Computed values

With r2SCAN, we obtain for InAl$_3$As$_2$Sb$_2$(11$\bar{2}$0) in P3m1 (t$_{film}$ = 6.4 Å) an ionization potential (IP) of 5.3 eV. Calculations on TlCdInBr$_6$(11$\bar{2}$0) in P312 (t$_{film}$ = 7.0 Å) with HISS yield an ionization potential (IP) of 8.2 eV.